Calculated properties

DFT-r2SCAN gives RbNa2Al4Ti6N13 [P-3m1, no. 164] a compression modulus of 171 GPa.

DFT-r2SCAN predicts that LaScCCl2 [P21/m] has a compression modulus of 26 GPa.

DFT-r2SCAN gives ScCoSb [F-43m] a compression modulus of 94 GPa.

DFT-r2SCAN predicts that Nb5S4 [I4/m] has a compression modulus of 143 GPa.

r²SCAN+rVV10 predicts that C [Immm, no. 71] has a compression modulus of 47 GPa. In the lab, C (diamond, Fd-3m) shows a bulk modulus of 433 GPa.

DFT-r2SCAN predicts that Hf3CN2 [Immm] has a compression modulus of 269 GPa.

r²SCAN+rVV10 predicts that SnSe2 [Fdd2] has a compression modulus of 16 GPa.

r²SCAN+rVV10 predicts that TlInS2 [P212121] has a compression modulus of 31 GPa.

DFT-r2SCAN predicts that MnCr2O6 [P42/mnm, no. 136] has a compression modulus of 256 GPa.

DFT-r2SCAN predicts that Li4NiSn4O12 [Pc] has a compression modulus of 107 GPa.

r²SCAN+rVV10 gives Cs6Pb5GaBr18 [P-1, no. 2] a compression modulus of 19 GPa.

DFT-r2SCAN gives Zr2B2Cl [P63/mmc] a compression modulus of 127 GPa.